## wurtzite AlN with Ca on 16.7% of the cation sites and Zr on 16.7% of the cation sites, (0001) film at +3% biaxial strain, one quasi-random Al32Ca8Zr8N48 cell, uniform polarization reversal through the layered hexagonal structure
r²SCAN results
remark: not checked against measurements
ferroelectric switching energy barrier: 161.7 meV per formula unit
energy difference between the reversed and initial states at fixed dopant positions: -16.7 meV per formula unit
switched charge density along c divided by two (Ps): 94.5 μC cm⁻²

## amorphous In-Ga-Zn-O (In:Ga:Zn = 1:2:1), Ga atom (bonded to 4 O; to 5 O without the defect; 2.35 Å from the defect) at an O vacancy (charge +2; the missing O was bonded to 1 In and 2 Ga; nearest metals Ga at 2.1 Å, Ga at 2.3 Å, In at 3.2 Å, In at 3.4 Å and Ga at 3.5 Å)
r²SCAN results
remark: not checked against measurements; a learned potential made the glass; the structure isn't a minimum in HSE06; includes a lasting rearrangement of the glass; without the cell's charged background, about 0.2 eV higher per unit of positive charge; with the core hole its sign may differ
initial-state chemical shift of the Ga 1s binding energy from its mean in the defect-free film: 0.32 eV
ΔEB(Ga 1s, initial state) with respect to the same site in the defect-free cell: 0.39 eV

## cubic C (Fd-3m), divacancy (Va_C–Va_C), spin magnetic moments of 1 and 2 μB in charge states +1 and 0, respectively
r²SCAN results
remark: the spin is unsure; such values missed their lab check
Franck–Condon shift dFC in charge state +1, from the geometry of charge state 0: 0.11 eV
Huang–Rhys S of the final charge state +1 after a vertical transition at the geometry of charge state 0: 1.6
effective phonon energy ħΩ in charge state +1, along the +1/0 configuration coordinate: 68 meV
Franck–Condon shift dFC in charge state 0, from the geometry of charge state +1: 0.12 eV
Huang–Rhys S of the final charge state 0 after a vertical transition at the geometry of charge state +1: 1.7
effective phonon energy ħΩ in charge state 0, along the +1/0 configuration coordinate: 73 meV

## bond scission in adsorbed CH3CH2C yielding CH3CHC* + H* on the Si/Ti-terminated (131) plane of the C54 polymorph of TiSi2 (Miller indices for a < b < c)
rev-vdW-DF2 results
C-H bond length in the transition state (breaking bond): 1.65 Å
ν_imag of the transition state (magnitude, slab frozen): 776 cm^-1
Bader charge on the adsorbate in the transition state (net): -1.88 e
ΔE_ZPE‡ for the forward reaction: -0.16 eV

## protolytic elimination of HCl from Hf(CH3O)2Cl2 + CH3OH to form Hf(CH3O)3Cl in the gas phase
PBE0-D3(BJ)//ωB97X-D3(BJ) results
remark: the same calculation in ωB97M-V missed its lab check on transition metals' reaction enthalpies
ΔrH(298 K): 27.9 kJ/mol

## InGaZnO4 in the amorphous phase, O atom (neighbours Ga at 1.81 Å (which has 4 O), Zn at 1.97 Å (5 O), In at 2.12 Å (4 O); 3.86 Å from the defect) at interstitial H (charge -1; as H on metal; nearest metals In at 1.8 Å, In at 2.2 Å, Zn at 2.4 Å, Ga at 3.1 Å and Ga at 3.3 Å)
r²SCAN results
remark: not checked against measurements; a learned potential made the glass; usually not the lowest form at this charge; includes a lasting rearrangement of the glass; without the cell's charged background, about 0.2 eV higher per unit of positive charge; with the core hole its sign may differ
initial-state chemical shift of the O 1s binding energy from its mean in the defect-free film: -0.18 eV
ΔEB(O 1s, initial state) with respect to the same site in the defect-free cell: -0.93 eV

## V_O–F complex near the a-La2O3/a-SiO2 interface, a-La2O3 side of interface 1, d = 1.8 Å
HSE06 results
remark: one site in one model
total spin moment in charge state 0: 1 μB
shortest bond distance from the F atom, to a neighbouring La, charge state 0: 2.430 Å
intrinsic atomic orbital (IAO) partial charge of F in charge state 0: -0.51 e
largest atomic Hirshfeld spin population, on La, charge state 0: 0.17 μB

## monoclinic HfO2, W–vacancy complex (W_Hf–Va_O), on an O site with 3 Hf neighbours (mean bond length 2.08 Å), total moment 2 μB at q = +2 and 1 μB at q = +1, metastable geometry at q = +2 and +1
r²SCAN results
mass-weighted displacement ΔQ between charge states +2 and +1: 3.48 amu^½ Å
ΔR_max between charge states +2 and +1: 0.15 Å

## free-standing (001) slab of monoclinic (P21/c) ZrO2 with 6 cation layers, 2×1, bare, 1 Ca for Zr and 1 O vacancy per cell (54 Å²), dopants in the cation layer just beneath the outermost one
one-shot HSE06 on r²SCAN+rVV10 orbitals and geometries results
remark: the same calculation in r2SCAN+rVV10 missed its lab check; includes a move of the O vacancy to the surface; the doped film is only metastable with the dopants in the middle
E_seg of Ca from mid-film, negative = favorable: -0.922 eV per Ca

## cubic ZrC (Fm-3m), Re interstitial (Re_i)
r²SCAN results
remark: not checked against measurements
E_sol(Re) vs. bulk Re: 8.63 eV

## amorphous In-Ga-Zn oxide (In:Ga:Zn = 2:1:2), Zn atom (bonded to 4 O; 3.60 Å from the defect) at an O vacancy holding one H (charge -1; as H on metal; the missing O was bonded to 2 In and 1 Ga; nearest metals Ga at 1.6 Å, In at 1.6 Å, In at 2.8 Å, Ga at 3.2 Å and Zn at 3.5 Å)
r²SCAN results
remark: such values missed their lab check; a learned potential made the glass; it may ionize in a larger cell; metals trap two of the electrons, and in HSE06 such forms are almost never as stable as charge +1
⁶⁷Zn quadrupole coupling C_Q (eQV_zz/h): -19.6 MHz
electric-field-gradient (EFG) asymmetry η: 0.78

## decomposition of surface-bound CHCHCHCHC to surface-bound CHCHCH and CHC on silicon-terminated Mo5Si3(110)
r²SCAN+rVV10//rev-vdW-DF2 results
remark: the same calculation in rev-vdW-DF2 missed its lab check
barrier height from the adsorbed reactant to the transition state: 1.38 eV

## Ge-I, Sb–H complex (Sb_Ge–H_i), at the measured lattice, charge 0, atom: Ge with 1 H at 1.60 Å, 3 Ge at 2.42 Å and 1 Sb at 3.03 Å, 1.6 Å from the defect
PBEsol ΔSCF on r²SCAN geometries results
remark: such values missed their lab check; one k-point can split like atoms by about 0.3 eV
Ge 2p core-level binding energy shift from the defect-free crystal: -0.22 eV

## sandwich of m-phase HfO2(010) between tungsten (110) slabs (oxygen content raised by 5.6 atoms per nm²), W atom (bonded to 1 H at 1.90 Å, 1 O at 2.30 Å and 7 W at 2.63 to 3.12 Å; bonded to the added H; in the electrode's outer plane) at interstitial H (1.3 Å outside the electrode's outer plane) in a stack
r²SCAN results
remark: one small model of the interface
ground-state net Bader charge on the tungsten atom: 0.34 e

## ABC-type thermal ALD of Ni on Ni(111) (A = Ni(acac)2, B = CH3CH2I, C = H2), doses: 10 Pa for 2 s then 100 Pa for 10 s then 100 Pa for 10 s, with 5 s purges, acac: acetylacetonate
a mean-field microkinetic model on optB88-vdW//rev-vdW-DF2 (worse than guessing on published processes) results
remark: this model missed its lab check; the model has no sink for the precursor's carbon, so any that stays limits growth; no growth of Ni, with solid C favoured; that may be false, as this functional puts deposition too far uphill; not yet steady
net areal density of Ni atoms added per cycle at 100 °C: 0.0058 atoms/nm²

## amorphous Na2Si2O5 with one added Co atom, in the 0 charge state, mean over the most stable site of each cell
HSE06 on r²SCAN geometries results
remark: not checked against measurements; a learned potential made the glass
insertion energy relative to an isolated Co atom: -0.92 eV

## Si0.5Ge0.5(100) surface whose Si–Ge dimers bear OH at Si and H at Ge, zigzagging across the row, recoil ejection of Si(OH) from the surface, kick along the outward normal to the group Si(OH) as a whole, which has 2 Si-Ge and 1 Si-Si bonds to the surface and whose Si lies 2.13 Å below the highest atom, 1.22 nm² cell at 0 K, one trajectory after a recoil of 8.098 eV
r²SCAN molecular dynamics results
Δr_max of the slab atoms as the ejected Si(OH) comes clear: 1.28 Å

## clean Ta(110), C atom (in C10H8Mg; bonded to H and 2 C, and to 3 Ta of the surface) of reacted MgCp2 (split into C10H8Mg (on Ta) and 2 × H (on Ta)), at a coverage of 0.81/nm²
r²SCAN+rVV10 results
remark: other products may be lower
bond distance R(C–H): 1.17 Å
shortest C–C bond length: 1.49 Å
d_max(C–C): 1.50 Å
shortest C(adsorbate)–Ta(surface) bond length: 2.35 Å
maximum bond length r_max(C–Ta_surf): 2.58 Å
height above the topmost non-hydrogen atom of the adsorbate-free surface: 1.8 Å

## Rh solute at the Σ5(210)[001] STGB in bcc Mo, one solute per 0.89 nm² of boundary area
PBEsol results
remark: the same calculation in r2SCAN missed its lab check
segregation energy at the most stable site, relative to a substitutional site in bulk Mo (negative = favorable segregation): -1.13 eV

## amorphous In-Ga-Zn oxide (In:Ga:Zn = 1:3:2), H atom (neighbours Ga at 1.55 Å (which has 3 O); nearest O at 2.48 and 2.49 Å) at an O vacancy with one H 3.9 Å away (charge 0; as H on metal; the missing O was bonded to 2 Ga and 1 Zn; the metals nearest to the vacant site are Zn at 1.4 Å, Ga at 1.9 Å, Ga at 2.3 Å, Zn at 3.1 Å and Zn at 3.7 Å)
HSE06 on r²SCAN geometries results
remark: a learned potential made the glass; this form is never the stable one in HSE06
s contribution to the local spin moment in the PAW sphere: 0.000 electrons

## one C atom on free-standing monolayer 1H-MoS2 with one S vacancy in the upper face
RPBE-D3(0) on r²SCAN+rVV10 geometries results
remark: r2SCAN+rVV10 missed the one such barrier measured; bonds of the sheet break open; new bonds form within the sheet; partly strain, at r2SCAN+rVV10's lattice constant
relative energy ΔE at the permeation TS (vs. free atom): -2.26 eV

## amorphous Al2O3 on amorphous In3GaZn2O8, In atom (bonded to 5 O at 2.00 to 2.36 Å; 2.2 Å from the defect's centre; 0.2 Å into the amorphous Al2O3 from the interface) at an O vacancy (charge +2; 1.1 Å into the amorphous In3GaZn2O8 from the interface) in a stack
PBEsol ΔSCF on HSE06 geometries results
remark: atoms' shifts narrowly missed their lab check; one small model of the interface; includes a wider rearrangement of the stack
In 3d core-level shift relative to the same atom in the defect-free structure: 0.71 eV
initial-state term of ΔEB(In 3d) relative to the same atom in the defect-free model: 0.77 eV
final-state relaxation contribution to the In 3d BE shift vs. the same atom with no defect: -0.06 eV

## hexagonal Co (P6_3/mmc), (0001) biaxial tension, equal in-plane strains, zero out-of-plane normal stress
r²SCAN results
mean in-plane true stress σ∥ (biaxial ε = 0.8%): 3.79 GPa
mean in-plane true stress σ∥ (biaxial ε = 2%): 8.78 GPa
mean in-plane true stress σ∥ (biaxial ε = 4%): 15.3 GPa
mean in-plane true stress σ∥ (biaxial ε = 6%): 19.0 GPa
mean in-plane true stress σ∥ (biaxial ε = 8%): 20.6 GPa
mean in-plane true stress σ∥ (biaxial ε = 8.5%): 20.9 GPa

## isolated MoCl5(py) complex splitting into MoCl5 and pyridine, py: pyridine
r²SCAN-D4//ωB97X-D3(BJ) results
remark: not checked against measurements
0 K bond dissociation energy: 1.11 eV

## Ge at the coincidence interface of Cu(111) with two sheets of graphene, solute coverage of one atom per 0.66 nm², surface unit cells matched 12:13, relative rotation 16.1°, -1.5% and -1.5% strain on graphene
RPBE+D4 results
remark: not checked against measurements; an idealized interface, with no sites tried inside the graphene
segregation energy at the most stable site, relative to a substitutional site in bulk Cu (negative = favorable segregation): -0.73 eV

## hexagonal TaN (P-62m), Ti diffusing by the vacancy mechanism, Ta-substitutional, in a pair with V_Ta, rich limits at Δμi = 0 or zero vacancy formation energy, whichever is reached first, without other compounds
optB86b-vdW on r²SCAN geometries results
remark: the same calculation in r2SCAN missed its lab check; may not be converged with the cell's size; diffusion in real samples may be far faster
Q with thermal equilibrium vacancies (Ta-rich limit): 6.81 eV
Q with thermal equilibrium vacancies (N-rich limit): 4.13 eV

## N2H4* + F* → NH2NH* + HF* on Rh(111) (9.9 F/nm² precoverage), surface cell area 1.01 nm²
optB88-vdW//rev-vdW-DF2 results
remark: the same calculation in rev-vdW-DF2 missed its lab check on clean surfaces' barriers; an adsorbed state may be short-lived
reverse activation barrier from the separately adsorbed products: 0.72 eV

## β-PbF2 (111) surface, reaction Pb* + 2 F* + HCOOH(g) → Pb vacancy + PbF(HCOO)(g) + HF(g) at a top Pb atom (originally bonded to 7 F), 1.35 nm² surface cell
HSE06-D3(BJ)//r²SCAN+rVV10 results
remark: r2SCAN+rVV10 missed its lab check on which materials etch; may include a rearrangement of the surface; the vacancy's form may be peculiar to r2SCAN+rVV10
energy change of the overall reaction per etched atom: 2.94 eV

## diamond cubic Si (Fd-3m), Zn–O complex (Zn_Si–O_i), spin magnetic moments of 1 and 0 μB in charge states -1 and -2, respectively
DD-r²SCAN + one-dimensional multiphonon theory with HSE06 coupling results
remark: the pair isn't bound at some charges; one vibration describes it poorly; such values missed their lab check badly, and real capture can be far faster
direct multiphonon electron capture cross-section at 300 K, charge state -1: 3.8e-16 cm²

## hydroxylated m-ZrO2(-111) slab with 4.5 bridge-bonded OH per nm² of surface, surface O atom (bonded to 3 Zr, and to Si of the adsorbate; 0.9 Å below the adsorbate-free surface's top heavy atom) beside intact adsorbed SiH2I2, at a coverage of 0.75/nm²
r²SCAN on r²SCAN+rVV10 geometries results
remark: at best metastable, as a reacted form is lower; a bond of the surface opens
net Bader charge of the oxygen atom in the ground state: -1.49 e
Bader charge on O in the core-hole state, including the charge of the hole: -0.91 e

## V_O defect in the interface region of a-HfO2 on a-SiO2, interface model 2, 1.2 Å into the amorphous SiO2 from interface 1, total charge 0, reaction: Si-Si + H2O → Si-OH + H-Si
HSE06 + transition-state theory with a kT/h prefactor results
remark: one path at one site in one model; not checked against measurements
log10(k_forward [s⁻¹]), ZPE included, at 125 °C: -12.4
log10(k_forward [s⁻¹]), ZPE included, at 400 °C: -1.8
decadic logarithm of the ZPVE-corrected rate constant of the reverse reaction in s⁻¹ at 125 °C: -14.2
decadic logarithm of the ZPVE-corrected rate constant of the reverse reaction in s⁻¹ at 400 °C: -2.9

## perovskite SrZrO3 with 2 Hf for Zr in 8 formula units, one quasi-random cell, stress-free
r²SCAN+rVV10 results
remark: not checked against measurements
E − 0.75 E(perovskite SrZrO3) − 0.25 E(perovskite SrHfO3): 1.3 meV per formula unit